a threefold-coordinated Ga with a dangling bond, bonded to two As and one O, near the interface of Al2O3 on the cation-terminated In0.5Ga0.5As(001) surface (0.5 Å into the In0.5Ga0.5As from interface 1, the upper cation-terminated (001) face of In0.5Ga0.5As against Al2O3, total charge 0, reaction: Ga-H + HF → Ga-F + H2) was studied in r2SCAN+rVV10 (remark: one path at one site in one model; not checked against measurements), where its ΔEIS relative to a lone neutral passivated DB and HF gas equals -0.55 eV, its transition-state energy relative to the isolated neutral passivated site and gas-phase HF equals -0.17 eV, its FS energy vs. lone neutral passivated center and HF(g) equals -1.14 eV and its total-energy change from separated reactants to separated products equals -1.02 eV.

The recoil ejection of O from the surface of rearranged form of bare monoclinic HfO2(001) (kick along the outward normal to the O atom, which has 4 O-Hf bonds to the surface and lies 2.13 Å below the highest atom, 1.06 nm² cell at 0 K, one trajectory after a recoil of 13.89 eV) was studied in r2SCAN molecular dynamics, where its O restoring force (t = 39.92 fs) equals 2.20 eV/Å, its O restoring force (t = 50.64 fs) equals 1.27 eV/Å, its O restoring force (t = 63.73 fs) equals 0.68 eV/Å and its O restoring force (t = 79.03 fs) equals 0.30 eV/Å.

Within LC-ωPBE-D3(BJ)/SMD//B3LYP-D4, the aqueous cleavage of the Si-Si bond of SiH3-SiH3 (a cluster model of silicon) by F⁻ (2 further explicit waters, etchant at 1 mol/L, associative path) (remark: this method missed its lab check) is found to have a relative Gibbs energy of the post-reaction complex (25 °C, separated reactants as zero) of -34.3 kJ mol⁻¹.

One impact of a neutral 50 eV Ar atom on bare Mo(110) (incident along the normal, aimed at a point 0.1 Å from the middle of the widest gap between the top atoms, on a line that passes 1.56 Å from Mo at the top and 1.72 Å from Mo at the top, slab at 0 K, depths below the host's highest atom, negative above it) was studied in r2SCAN molecular dynamics (remark: one trajectory, not a mean), where its depth of the incident particle at 27.9 fs equals -0.05 Å, its depth of the incident particle at 34.1 fs equals 0.59 Å, its depth of the incident particle at 38.5 fs equals 0.89 Å, its depth of the incident particle at 66.8 fs equals 0.31 Å, its depth of the incident particle at 123.9 fs equals -1.40 Å and its depth of the incident particle at 158.3 fs equals -2.59 Å.

Within transition-state theory on HSE06-D3(BJ)//r2SCAN+rVV10, the reaction SiH2(g) + H* → SiH3* (insertion in a surface bond) at a surface N atom on H/GaN(000-1) (H on 3 of every 4 surface atoms, 1.05 nm² slab cell) (remark: not checked against measurements) is found to have a log10 k (s⁻¹) for barrier crossing from the adsorbed state, 700 °C of -1.7, a log10 k (s⁻¹) for barrier crossing from the adsorbed state, 900 °C of 1.0 and a log10 k (s⁻¹) for barrier crossing from the adsorbed state, 1100 °C of 3.0.

Within LAK with a full core hole on r2SCAN geometries, an O atom (neighbours Ga at 1.93 Å (which has 5 O), Ga at 1.94 Å (5 O), Zn at 2.04 Å (5 O), In at 2.16 Å (5 O)) in In-Ga-Zn oxide (amorphous, 1:3:2 metal atomic ratio) (sample 7, generated by quenching, no defect introduced, smeared by 1 eV, energy axis anchored to the peak position measured for ZnO) (remark: not checked against measurements; a learned potential made the glass) is found to have an oxygen K-edge photoabsorption cross section at peak 1 of 3 of 1.28 Mb, a peak absorption cross section at the oxygen K edge (2nd peak out of 3) of 0.64 Mb and an oxygen K-edge X-ray absorption cross section at peak 3 of 3 of 0.67 Mb.

Within r2SCAN meta-GGA, an O atom (bonded to 4 In; 2.66 Å from the defect) at an O vacancy (charge 0; the missing O was bonded to 4 In; nearest metals In at 1.8 Å, In at 1.9 Å, In at 2.2 Å, In at 2.9 Å and In at 3.5 Å) in amorphous In2O3 (remark: such values missed their lab check; a learned potential made the glass; it may ionize in a larger cell; the sign means little, as η is near 1) is found to have a ¹⁷O quadrupole coupling constant (C_Q) of 2.31 MHz and an asymmetry parameter of the nuclear quadrupole interaction of 0.98.

Within HSE06-D3(BJ) on r2SCAN+rVV10 geometries, an antiparallel CdI2 bilayer at the midpoint of the sliding path from AbC AcB to AbC BaC (registry given bottom first, anions in caps) (remark: not checked against measurements; sensitive to the layer spacing, which this method didn't relax) is found to have an energy measured from that of the AbC AcB stacking sequence of 23.37 meV per unit cell.

Within DD-PBE0 on r2SCAN geometries, amorphous HfSiO4 with one added La atom (Fermi level in the centre of the gap) (remark: not checked against measurements; a learned potential made the glass) is found to have an equilibrium charge state of 3 e.

The Sr_Ga defect in alpha-gallium sesquioxide (each chemical potential set to the energy per atom of the pure element) was studied in r2SCAN with HSE06 band edges (remark: not converged with the cell's size; not checked against measurements), where its formation energy with the Fermi level at midgap equals 1.32 eV and its q minimizing the formation energy E_f(q) at EF = Eg/2 above the VBM equals -1 e.

a free-standing (100) film of 6 cation layers cut from polar orthorhombic (Pca21) ZrO2 (polar axis c, 1×2 cell, bare, doped with 1 La for Zr and 1 F for O per 51 Å² cell, dopants in the second cation layer) was studied in r2SCAN+rVV10 (remark: not checked against measurements; the k-mesh can miss a band edge), where its ionization energy of the surface near the dopants equals 8.13 eV, its VBM depth below the far-side vacuum level equals 7.58 eV, its depth of the conduction band minimum below the vacuum level of the face near the dopants equals 4.12 eV, its surface electron affinity on the side of the slab furthest from the dopant atoms equals 3.57 eV and its calculated band gap (counting any surface states) equals 4.01 eV.

An O atom (bonded to 4 Hf at 2.03 to 2.81 Å; 3.4 Å from the defect's centre; 4.5 Å into the amorphous HfO2 from the electrode's outer plane) at N on O's site (1.6 Å into the amorphous HfO2 from the electrode's outer plane) in a stack of non-crystalline HfO2 confined between the (001) faces of two Ti3AlC electrodes was studied in r2SCAN meta-GGA (remark: one small model of the interface; the stack's own moments are left out), where its q_Bader(O) in the ground state equals -1.34 e and its number of electrons gained by the core-ionized atom in bands within ~1 eV of EF equals 0.00.

The reaction 1/2 Cl2(g) → Cl(surface) on initially bare AlN(10-10), after adsorbing 13.0 Cl per nm² (0.93 nm² cell) was studied in HSE06//r2SCAN+rVV10 (remark: not checked against measurements; a rebuilt layer, which a real surface needn't reach), where its mean ΔE_rxn from zero up to this coverage equals -1.17 eV and its mean energy of reaction for raising the coverage from 8.6 per nm² to this value equals -0.10 eV.

Within r2SCAN+rVV10 with HSE06 band edges, H on S's site in Ge4Se3S (space group P-1) (an ordered alloy) (remark: this method missed its lab check on levels) is found to have a ZPL of the conduction-band-to-defect transition (initial charge state 0) of 0.81 eV, a relaxation energy for electron capture in charge state 0 of 0.30 eV, an average phonon energy ⟨ħω⟩ for electron trapping at a defect of charge 0 of 18 meV, a lower bound on the electron–phonon coupling strength (Huang–Rhys S) for electron capture at defect charge 0 of 16.7, a configuration-coordinate crossing-point barrier for electron capture by the 0 charge state of 0.21 eV and a spectral width of the emission at T = 300 K (e⁻ capture, initial q = 0) of 0.30 eV.

The removal of one surface atom as W(g) on W(110), with half a layer of O in threefold hollows (2×1), after adsorbing 3.5 Cl per nm² (1.13 nm² cell) was studied in r2SCAN+rVV10 (remark: not checked against measurements; an upper bound), where its lowest-energy removal cost among the sites examined, any ligands taken off the surface equals 9.69 eV.

The Sr_Zr–Ge_Zr complex in monoclinic zirconium(IV) oxide (charge -1, spin 1/2, about C1 symmetry, nucleus: Sr with 7 O at 2.29 to 2.57 Å, part of the defect, 4.45 Å from the atom with the most spin) was studied in PBEsol on HSE06 geometries (remark: this charge is never the stable one; the isotropic part lacks core polarization), where its isotropic HFC of ⁸⁷Sr equals -8.12 MHz and its ⁸⁷Sr anisotropic hyperfine coupling b (A∥ = a + 2b) equals -2.28 MHz.

A surface Zn atom (bonded to 2 F and O, and to Cl of the adsorbate; 0.1 Å below the adsorbate-free surface's top heavy atom; one of 2 alike) beside reacted SiHCl3 (split into Cl2HSi (on O) and Cl (on Zn)) on fluorinated wurtzite ZnO(10-10), with 11.9 F per nm² (coverage 0.75 per nm²) was studied in r2SCAN on r2SCAN+rVV10 geometries (remark: the surface is metastable, as it has a lower form; other products may be lower), where its ground-state q_Bader(Zn) equals 1.36 e, its Bader charge of Zn with the core hole (hole charge included) equals 1.95 e and its max–min spread in initial-state Zn 2p3/2 chemical shifts among like atoms equals 0.20 eV.

The Zn_Al–Hf_Al complex in sapphire (aluminum(III) oxide) (charge +1, spin 1/2, about C1 symmetry, nucleus: O with 2 Al at 1.86 to 1.88 Å, 1 Hf at 2.09 Å and 1 Zn at 2.12 Å, 3.99 Å from the atom with the most spin) was studied in HSE06 hybrid DFT (remark: HSE06, which gave the structure, may spread the hole too far), where its ¹⁷O A-tensor eigenvalue of smallest magnitude equals -0.81 MHz, its oxygen-17 hyperfine interaction tensor eigenvalue with the middle absolute value equals -0.83 MHz, its principal component of A(¹⁷O) with the largest absolute value equals -55.2 MHz and its core spin-polarisation contribution to A_iso(¹⁷O) equals 15.1 MHz.

An O atom (neighbours Ga at 1.81 Å (which has 4 O), Zn at 1.95 Å (4 O), Zn at 1.95 Å (4 O)) in In-Ga-Zn oxide (amorphous, 1:1:4 metal atomic ratio) (sample 5, generated by quenching, no defect introduced, smeared by 1 eV, energy axis anchored to the peak position measured for ZnO) was studied in LAK with a full core hole on r2SCAN geometries (remark: such values missed their lab check; a learned potential made the glass), where its O K-edge XANES onset energy at σ = 0.25 Mb equals 532.03 eV, its center of mass of the O K-edge XAS spectrum between 528 and 548 eV equals 538.43 eV, its X-ray absorption peak energy Ep (O K edge, 1st of 3 peaks) equals 535.3 eV, its O K-edge absorption peak energy (2nd of 3 peaks) equals 539.8 eV and its O K-edge photoabsorption peak location (no. 3 of 3) equals 542.4 eV.

Within ωB97M-V/SMD//B3LYP-D4, acid hydrolysis of the Si–N bond in the silicon nitride cluster model Si(OH)3-NHSiH3 by H3O⁺ in aqueous solution (1 explicit waters beyond the reactants, c(etchant) = 1 mol/L, associative) (remark: this method missed its lab check; with so few waters the separated reactants lie too high, so the etchant seems too reactive) is found to have a complexation free energy at 25 °C (reactant complex minus separated reactants) of 9.5 kJ mol⁻¹, a ΔG of TS1 for Si-O bond formation at 25 °C with respect to the separate reactants of 15.3 kJ mol⁻¹, a ΔG of the adduct intermediate with respect to the separate reactants at 25 °C of 9.1 kJ mol⁻¹, a relative Gibbs energy of TS2 (Si-N cleavage and H transfer, 25 °C, separated reactants = 0) of 23.8 kJ mol⁻¹ and a relative Gibbs energy of the post-reaction complex (25 °C, separated reactants as zero) of -49.8 kJ mol⁻¹.

Vanadium on the Si site in orthorhombic disilicon dinitride oxide (space group Cmc21, No. 36) (charge -1, spin 1, about C1 symmetry, nucleus: Si with 1 O at 1.63 Å and 3 N at 1.67 to 1.74 Å, 3.0 Å from the atom with the most spin) was studied in PBEsol on HSE06 geometries (remark: the isotropic part lacks core polarization), where its ²⁹Si isotropic hyperfine coupling constant equals -15.2 MHz and its anisotropic ²⁹Si hyperfine constant b (A∥ = a + 2b) equals -0.84 MHz.

Within r2SCAN on HSE06 geometries, the Tc_Si defect in quartz (silicon(IV) oxide) (space group P3221, No. 154) (charge 0, spin 1/2, about C2 symmetry, nucleus: Si with 4 O at 1.60 to 1.62 Å, 3.16 Å from the atom with the most spin, mean of 2 alike) (remark: the ground state is unsure) is found to have a N↑ − N↓ in the atom's Voronoi cell of 0.004 electrons.

A Ga atom (bonded to 5 O at 1.94 to 2.03 Å) in amorphous In-Ga oxide (In:Ga = 1:1) (defect-free, quenched sample 8) was studied in r2SCAN with semicore states (remark: such values missed their lab check; a learned potential made the glass), where its ⁷¹Ga QCC (C_Q) equals 22.0 MHz.

The Na_Mg–N_O complex in periclase (magnesium monoxide) (charge +1, spin 1/2, about Cs symmetry, nucleus: O with 6 Mg at 2.09 to 2.17 Å, 2.7 Å from the atom with the most spin, mean of 2 alike) was studied in PBEsol on HSE06 geometries (remark: this charge is never the stable one; the sign means little, as η is near 1), where its ¹⁷O CQ equals 0.80 MHz.

Within detailed balance with unit sticking on r2SCAN+rVV10//rev-vdW-DF2, the cyclo-C(CH3)CH2CH2CH2CH adsorption structure on HfN(100) with Hf/N surface termination (remark: the same calculation in rev-vdW-DF2 missed its lab check on binding energies) is found to have a log10 k_des(200 °C) in s⁻¹ of 1.6, a log10 k_des(300 °C) in s⁻¹ of 4.5 and a log10 k_des(400 °C) in s⁻¹ of 6.5.

Within r2SCAN meta-GGA, an added Ge atom in orthorhombic nickel monosilicide (space group Pnma, No. 62) (having replaced one Si by kick-out, that Si pushed off its site) is found to have a Bader charge on Ge of 0.23 e, a magnetic moment on the Ge atom of 0 Bohr magnetons, an Ω_rel of 21.7 Å³, a shortest Ge-Ni interatomic distance of 2.19 Å and a shortest Ge-Si interatomic distance of 2.56 Å.

Within binary-encounter-Bethe (BEB) theory on G0W0 levels//ωB97X-D3(BJ), gaseous MnCl(CO)2 (name: dicarbonylchloromanganese) (remark: not checked against measurements) is found to have a total electron-impact ionization cross section Q_ion(50 eV) of 12.1 Å², a total electron-impact ionization cross section Q_ion(70 eV) of 13.1 Å², a total electron-impact ionization cross section Q_ion(100 eV) of 13.2 Å², a total electron-impact ionization cross section Q_ion(200 eV) of 11.2 Å², a total electron-impact ionization cross section Q_ion(500 eV) of 6.99 Å² and a total electron-impact ionization cross section Q_ion(1000 eV) of 4.36 Å².

Within rev-vdW-DF2, an ordered monolayer of the sulfonic acid C10H5F17O3S (R-SO3H → RSO3* + ½ H2, R = 1H,1H,2H,2H-perfluorodecyl) on pristine (100) facet of Cu (2.63 molecules per square nanometre, with 1 in the computational cell) (remark: this kind of calculation missed its lab check) is found to have a height of the monolayer's topmost atom above that of the uncoated surface, excluding hydrogen atoms of 12.3 Å.

Within r2SCAN+rVV10, the reaction Cu* + 2 Cl* + CNCH3(g) → Cu vacancy + CuCl2(CNCH3)(g) at a top Cu atom (originally bonded to 4 Cl) on (001) CuCl2 surface (1.67 nm² slab cell) (remark: not checked against measurements; a lower magnetic state may exist) is found to have a ΔE_rxn per atom removed (overall reaction) of 2.14 eV.

Within r2SCAN+rVV10, the band of the symmetric Hf-Cl stretch of Cl bonded to Hf and Rh (one mode per cell) at the reacting site after the step HfCl4 → HfCl3* + Cl* on pristine Rh(111) slab (1.0 nm² per periodic cell) (remark: not checked against measurements; noisy force constants; the product may have lower forms) is found to have an IR intensity per cell from the dynamic dipole normal to the surface of 2.6 km/mol.

a bilayer of GaSe-type GaInSe2 (Se-Ga-In-Se from the bottom) with its upper layer shifted 7/12 of the cell's long diagonal from AbbA AccA stacking (sites lettered from the bottom, anions in capitals, AbbA BaaB is at 1/3) was studied in r2SCAN+rVV10 (remark: not checked against measurements), where its E_rel vs. AbbA BaaB stacking equals 10.43 meV per unit cell, its interlayer distance between facing atomic planes equals 3.276 Å and its ΔV (top vacuum − bottom vacuum) equals -494.1 mV.

the reaction Pt(CH3)3(Cp)* → Pt(CH3)2(Cp)* + CH3* on Si-terminated PtSi(011) (axes b < a < c) precovered with 5.7 I per nm² (slab cell with a surface area of 1.58 nm²) was studied in harmonic transition-state theory on rev-vdW-DF2 (remark: this method missed its lab check on clean surfaces' barriers; the surface itself rearranges; may be too fast, as any rise to the separated fragments isn't counted), where its log10 k_fwd (s⁻¹) at 200 °C equals 0.7, its log10 k_fwd (s⁻¹) at 300 °C equals 2.8, its log10 k_fwd (s⁻¹) at 400 °C equals 4.2 and its log₁₀ of the reaction probability per gas-surface collision at 300 °C, without blocking by the layer equals -11.9.